PBEsol run on CrMo5W2N8 [Pm], ε = -3% along [010], all other strain components zero finished: average nearest-neighbor distance = 2.108 Å, minimum first-shell distance around Mo = 2.088 Å, d_max from Mo to its first coordination shell = 2.193 Å